{"formula": "GaN (P63mc) with Sn on 6.25% of the N sites (2.7×10²¹ cm⁻³)", "case": "periodic array of neutral dopants, at the undoped r2SCAN lattice, no spin-orbit coupling", "xc": "LAK on r2SCAN geometries", "remark": "not checked against measurements", "computed mean energy of the third-lowest minority-spin impurity band in the gap (above the valence band edge) [eV]": 2.68, "computed bottom of the third-lowest minority-spin impurity band in the gap (above the valence band edge) [eV]": 1.82, "computed top of the third-lowest minority-spin impurity band in the gap (above the valence band edge) [eV]": 3.36, "filling of the third-lowest minority-spin impurity band in the gap [%]": 39, "share on Sn of the third-lowest minority-spin impurity band in the gap [%]": 37, "share on Sn's neighbors of the third-lowest minority-spin impurity band in the gap [%]": 28}